Calculated properties

formula  space group  functional  wavelength of the dip in R(λ) [nm]  R at the reflectance dip [%]
AlB2-type YbB2  -  r²SCAN  580  40
BaIn2GaSn  Imm2  r²SCAN  660  57
Sc6RhAg5  Cmmm  r²SCAN  510  29
Sr2Pd3CuSb4  P-4m2  r²SCAN  500  24
Rh2PdZn9  P4/mmm  r²SCAN  430  37
Mg2RhZn  Cmcm  r²SCAN  420  44
Au2In2Ga  P2_1/m  r²SCAN  600  69
MoRu  C2/m  r²SCAN  430  63